DFT results

reaction N(CH3)2* + NH3* → HN(CH3)2* + NH2* on Mo/N-terminated β-Mo2N(001) / harmonic transition-state theory on optB88-vdW//rev-vdW-DF2 (remark: the same calculation in rev-vdW-DF2 missed its lab check on barriers; the program warned about an electronic state) / log₁₀(k<sub>1</sub>/s⁻¹), forward step, per site with θ = 1 for each adsorbed reactant, T = 200 °C 11.5 / log₁₀(k<sub>1</sub>/s⁻¹), forward step, per site with θ = 1 for each adsorbed reactant, T = 300 °C 11.6 / log₁₀(k<sub>1</sub>/s⁻¹), forward step, per site with θ = 1 for each adsorbed reactant, T = 400 °C 11.6